Calculated properties

Task: estimate the r2SCAN result for AuCu₂GaS₄ (Fmm2, #42).
Answer: atomic volume 19.1 Å³ per atom

Task: estimate the r2SCAN result for Ta2WN3 (P3) (-4.5% biaxial strain in the (0001) plane, other dimensions held).
Answer: avg. NN distance rNN 2.006 Å, shortest N–neighbor distance in the first coordination shell 1.945 Å and maximum first-shell bond length around nitrogen 2.116 Å